Calculated properties

Formula; Symmetry; Case; Functional; Remark; Result
an O vacancy with added NH near the interface of amorphous SiO2 on β-Ga2O3(-201); -; 1.0 Å into the β-Ga2O3 from interface 1; HSE06; "one site in one model; the passivant doesn't stay bonded at the defect; not checked against measurements"; "passivation reaction energy (negative if exothermic) exchanging atoms with N2 molecules and H2 molecules (Fermi level at mid-gap of β-Ga2O3) -0.71 eV; passivation reaction energy (negative if exothermic) from NH3, releasing H2 (Fermi level at mid-gap of β-Ga2O3) 0.40 eV"
gaseous WO2(CH3N(CH3)NH)Cl; -; -; ωB97X-D3(BJ); -; magnitude of the dipole moment 6.86 D
glassy HfO2; -; reaction Hf-O + H2S → Hf-SH + H-O of one molecule with one Hf-O bond, at one 2.28 Å bond picked as typical, with the attacked Hf bonded to 8 O, and the leaving O to 4 Hf at angles of 90°, 97° and 100° to the bond; PBE0-D3(BJ) on r2SCAN+rVV10 geometries; "the same calculation in r2SCAN+rVV10 missed its lab check on reaction energies; a learned potential made the glass; other bonds change too; the search is unsure in glasses with a metal; the molecule falls apart with no barrier; includes a lasting rearrangement of the glass"; overall reaction energy from the free gas molecule and guest-free glass to the product (negative if downhill) 4.09 eV
an extra Ni atom in amorphous Ga2O3; -; Fermi level at mid-gap; r2SCAN+rVV10 on r2SCAN geometries; "not checked against measurements; a learned potential made the glass"; energetically favoured charge state 2 e
O vacancy near the interface of SiO2 on the polar faces of Al0.25Ga0.75N; -; 3.6 Å into the amorphous SiO2 from interface 1, the metal face, (0001), of Al0.25Ga0.75N against SiO2, at a site bonded to 2 Si; r2SCAN; "one site in one model; the same calculation in HSE06 missed its lab check"; "(+2/+1) charge transition level above the VBM of Al0.25Ga0.75N 1.88 eV; (+1/0) charge transition level above the VBM of Al0.25Ga0.75N 2.45 eV"
3C-SiC; F-43m, #216; chlorine substituting for carbon (Cl(C)), charge +2, 1 unpaired electron, no free-carrier scattering, 1e20 defects/cm³; HSE06 (partly with r2SCAN force constants) + T-matrix and Boltzmann transport; "the same calculation in r2SCAN missed its lab check on dopants that give free carriers; the defect's scattering is probably a little low; leaves out scattering by the defect's spin or reorientation; may not be converged in the phonon mesh; from a small supercell, whose images affect the defect strongly"; "lattice thermal conductivity κL at 200 K 384 W m-1 K-1; lattice thermal conductivity κL at 400 K 193 W m-1 K-1; lattice thermal conductivity κL at 600 K 135 W m-1 K-1"
WOF4···SiH2Cl2 precursor complex on the gas-phase silylation pathway to WO(SiHCl2)F3 + HF; -; singlet; PBE0-D3(BJ)//ωB97X-D3(BJ); not checked against measurements; H_rel (298 K, separated reactants as zero) -24.5 kJ/mol
an extra W atom in organosilicate glass (SiCOH) with CH2 as a quarter of its bridges; -; charge 0, mean over cells' lowest sites; DD-PBE0 on r2SCAN geometries; "not checked against measurements; the glass is a bond-switching model; this method may prefer other sites"; solution energy with a gas-phase W atom as reference -2.19 eV
interfacial Mo in the Cu(111)/Ta-TaN(0001) coincidence interface (Ta-terminated TaN, WC structure type); -; one solute atom per 0.66 nm², matched at 4:3 surface cells, rotated by 30°, TaN strained by -0.6% and -0.6%; r2SCAN; "not checked against measurements; an idealized interface, with no sites tried inside the TaN; the host has moments that may be an artifact; the conductor would break within itself first"; free-surface segregation energy of a solute from a substitutional site in bulk Cu to the TaN fracture surface (negative if bound) -0.89 eV
bare Ge(100), with buckled dimers (p(2×2)); -; one impact of a neutral 25 eV Ar atom, incident along the normal, aimed at a point 0.1 Å from the highest Ge atom, on a line that passes 0.10 Å from Ge at the top and 1.87 Å from Ge 1.6 Å below the top, slab at 0 K; r2SCAN molecular dynamics; one trajectory, not a mean; "smallest projectile–Ge internuclear distance during the collision 1.49 Å; max. recoil KE of any Ge slab atom 20.29 eV"
the reaction Ta(HN(CH3)2)(N(CH3)2)4(NH2)* → Ta(N(CH3)2)4(NH2)* + HN(CH3)2* on N-terminated ε-TaN(10-11); -; -; optB88-vdW//rev-vdW-DF2; this method puts whole depositions too far uphill; reaction energy with each species adsorbed separately -2.63 eV
a-Ga-Zn-O (cation ratio Ga:Zn = 1:5); -; "O atom (bonded to 1 Ga and 3 Zn; 3.56 Å from the defect) at interstitial H (charge +1; as a hydroxyl; nearest metals Zn at 2.4 Å, Zn at 2.5 Å, Zn at 2.5 Å, Zn at 2.6 Å and Zn at 2.8 Å)"; r2SCAN; "such values missed their lab check; a learned potential made the glass; includes a lasting rearrangement of the glass"; "¹⁷O quadrupolar coupling constant C_Q 2.60 MHz; EFG tensor asymmetry 0.57"
single-atom Ni adsorbate on free-standing penta-PdS2 monolayer; -; -; rev-vdW-DF2; "depends on the cell's size; not checked against measurements"; uncharged-defect formation energy (μ_Ni from bulk fcc Ni) 1.40 eV
Ge3≡Ge• center with its central Ge replaced by N near the interface between GeO2 and Ge(001); -; 1.5 Å into the Ge from interface 2; r2SCAN; "one site in one model; not checked against measurements"; passivation reaction energy (negative if exothermic) exchanging atoms with N2 molecules and Ge (Fermi level at mid-gap of Ge) 0.06 eV
Si(100)-(2×1), with one Cl on each dimer atom; -; "etch step (*O)(*Si)(*SiCl)SiCl + HCl(g) → (*O)(*Si)SiCl2 + *SiHCl (HCl breaking the Si-Si dimer bond; O inserted in one of its back bonds), 1.18 nm² cell"; r2SCAN+rVV10; not checked against measurements; "pre-reaction adsorption energy (negative = favorable) -0.16 eV; energy of the product state with respect to the non-interacting reactants -0.62 eV"
Be-substituted 4H-SiC (P63mc, 2.78% of Si atoms replaced, dopant density 1.3×10²¹ cm⁻³); -; periodic array of neutral dopants, site beside 4 C (hexagonal), at the undoped r2SCAN lattice, site symmetry 3m, no spin-orbit coupling; LAK on r2SCAN geometries; "not checked against measurements; another form is close in energy, and other methods may prefer it"; "E_VBM − EF (pristine host, rigid bands, equal hole concentration) 0.314 eV; Fermi-level DOS of the undoped crystal in the rigid-band approximation (RBA) at the same hole density p 1.3e+22 per eV per cm³"
wurtzite AlN; P63mc; Be on Al's site next to S on N's site, charge +1, spin 1/2, about Cs symmetry, nucleus: S with 1 Be at 2.04 Å and 3 Al at 2.21 to 2.30 Å, part of the defect, 3.11 Å from the atom with the most spin; HSE06; -; "³³S NQCC -2.39 MHz; asymmetry parameter of the electric-field-gradient (EFG) tensor 0.89; Voronoi spin population of the atom 0.035 electrons; l = 0 projected spin population in the atom's PAW sphere 0.002 electrons; p-orbital spin population in the atom's PAW sphere 0.025 electrons; atomic d spin population ρd (PAW sphere) 0.001 electrons"
coherent rutile TiO2/SnO2 multilayer with periodic (101) stacking; -; 1 and 3 cation planes in turn, stress-free, space group Pc, the ideal rutile cell's axes; PBEsol; the same calculation in PBEsol on the r2SCAN+rVV10 structure missed its lab check; "optical dielectric constant along the a axis 4.89; ε∞ along b 4.99; high-frequency relative permittivity parallel to the c axis 5.46"
bare, unpassivated (101) surface of the anatase polymorph of TiO2; -; "surface Ti atom (bonded to 4 O, and to 2 F of the adsorbate; 0.8 Å below the adsorbate-free surface's top heavy atom) beside reacted NF3 (split into NO (with O from the slab, with no bond to the surface) and 3 × F (on Ti)), coverage 0.86 per nm²"; PBEsol ΔSCF on r2SCAN+rVV10 geometries; "its lab check passed, but had no case like this; other products may be lower; less sure for a transition metal in a compound"; EB(Ti 2p3/2) − EB(substrate Ti 2p3/2) 0.43 eV
amorphous Al2O3 with 7.2 OH per nm²; -; "surface Al atom (bonded to 5 O, and to O of the adsorbate; 1.8 Å below the adsorbate-free surface's top heavy atom) beside intact adsorbed 2,2,6,6-tetramethyl-3,5-heptanedione (enol), coverage 0.45 per nm²"; r2SCAN ΔSCF on r2SCAN+rVV10 geometries; "its lab check passed, but had no case like this; one small patch, and a learned potential made the glass; the surface is metastable, as it has a lower form; its calibration, in a metal, may not carry over"; binding energy Eb of the aluminum 2p3/2 level with respect to the vacuum level of the surface without adsorbates (calibrated to one measured line) 80.04 eV
α-cristobalite SiO2(101) slab with 4.9 single Si–OH groups per square nanometer of surface; -; "reaction O-WF5* + Me2NNH2 → O-WF4(NHNMe2)* + HF (co-reactant's ligand exchange; following O-H* + WF6 → O-WF5* + HF; the grafted W is bonded to one O of the surface), 1.63 nm² cell"; transition-state theory on HSE06-D3(BJ)//r2SCAN+rVV10; r2SCAN+rVV10 missed its lab check on barriers; "base-10 logarithm of the forward reaction rate constant (s⁻¹) from the adsorbed complex at 100 °C -3.3; base-10 logarithm of the forward reaction rate constant (s⁻¹) from the adsorbed complex at 200 °C -0.4; base-10 logarithm of the forward reaction rate constant (s⁻¹) from the adsorbed complex at 300 °C 1.5; base-10 logarithm of the forward reaction rate constant (s⁻¹) from the adsorbed complex at 400 °C 2.8"
amorphous phase of In-Ga-Zn-O with 1:3:2 cation stoichiometry; -; "O atom (bonded to 2 In and 1 Ga; 3.54 Å from the defect) at interstitial H (charge +1; as a hydroxyl; nearest metals Ga at 2.4 Å, Ga at 2.5 Å, Ga at 2.5 Å, Zn at 2.6 Å and In at 3.1 Å)"; HSE06 on r2SCAN geometries; "such values missed their lab check; a learned potential made the glass"; ¹⁷O quadrupolar coupling constant C_Q 5.18 MHz
second TS of Si-N bond scission by H3PO4 in aqueous solution (Si(NHSiH3)(NH2)2-NH2 cluster model of silicon nitride); -; "3 further explicit waters, etchant at 1 mol/L, associative path; at this point: 2 H transfers"; ωB97M-V/SMD//B3LYP-D4; -; "Si-N Wiberg bond order (bond to the leaving group) 0.72; partial charge on the leaving nitrogen from intrinsic atomic orbital analysis -0.98 e"
Ag at the Σ11 (113)[1-10] STGB of Rh (fcc); -; substituting for Rh, 1.19 solute atoms per nm²; r2SCAN; -; "min. Ag-Rh interatomic distance, d_min 2.75 Å; Bader charge qB of the Ag impurity 0.06 e; change in grain boundary normal expansion with respect to the clean boundary 0.02 Å"
gas-phase dissociation ScCp2Br⁺ → ScCpBr⁺ + Cp; -; -; ωB97M-V//ωB97X-D3(BJ); not checked against measurements; dissociation energy (T = 0 K) 2.15 eV
gaseous MoClBr; -; name: bromochloromolybdenum; binary-encounter-Bethe (BEB) theory on G0W0 levels//ωB97X-D3(BJ); not checked against measurements; "70 eV total electron ionisation (EI) cross-section 13.6 Å²; 100 eV total electron ionisation (EI) cross-section 12.9 Å²; 200 eV total electron ionisation (EI) cross-section 9.85 Å²; 500 eV total electron ionisation (EI) cross-section 5.63 Å²; 1000 eV total electron ionisation (EI) cross-section 3.37 Å²"
the gas-phase insertion Ru(CH3)Cp(CO)2 + SiF2 → Ru(SiF2CH3)Cp(CO)2; -; -; ωB97M-V//ωB97X-D3(BJ); "this method missed its lab check on activation energies; one step's saddle wasn't found in DFT"; TS enthalpy at 298 K relative to separated reactants (singlet pathway, step 1 of 2) 84.8 kJ/mol
2H-MoSe2; P63/mmc; interstitial Fe, with the pure elements as reservoirs; rev-vdW-DF2 with HSE06 band edges; "a lower state may be missing; not checked against measurements"; "formation energy with the Fermi level at midgap 2.33 eV; defect charge state q (EF at midgap) 0.00 e"
amorphous InGaZnO4 (cooled at 3 K/ps); -; "In atom (bonded to 6 O; 3.57 Å from the defect) at an O vacancy (charge +2; the missing O was bonded to 2 Ga and 2 Zn; nearest metals Ga at 2.1 Å, Zn at 2.2 Å, Zn at 2.3 Å, Ga at 2.4 Å and In at 3.4 Å)"; HSE06 on r2SCAN geometries; "such values missed their lab check, which had only other elements; a learned potential made the glass; the sign means little, as η is near 1"; nuclear quadrupole interaction constant C_Q(¹¹⁵In) 273 MHz
F2 on p(2×1)-O/W(110), 0.5 ML O in threefold hollows; -; coverage 0.88 per nm², reacted: split into 2 × F (on W), 1 F-F bond opened; rev-vdW-DF2; not checked against measurements; E_ads for reactive adsorption from the gas phase (negative if exothermic) -7.55 eV
first intermediate in the aqueous cleavage of the Si-N bond of Si(NH2)2F-N(SiH3)2 (a cluster model of silicon nitride) by HO2⁻ (keeping its O-O bond); -; "3 further explicit waters, etchant at 1 mol/L, associative path; at this point: adduct"; ωB97M-V/SMD//B3LYP-D4; -; "Si-N Wiberg bond order (bond to the leaving group) 0.69; charge of the central Si in Knizia's intrinsic atomic orbital scheme 1.77 e; partial charge on the leaving nitrogen from intrinsic atomic orbital analysis -1.32 e; Wiberg bond index of the newly formed Si–O bond 0.51"
Ti-site-substituted SrTiO3 in the perovskite structure (7 Hf per 8 f.u.); -; one quasi-random cell, stress-free, space group P-1, pseudocubic axes a ≤ b ≤ c; r2SCAN+rVV10; "this method missed its lab check; omits the quantum motion that keeps real SrTiO3 non-polar"; relative contribution of the soft mode to the lattice dielectric constant along a 0.17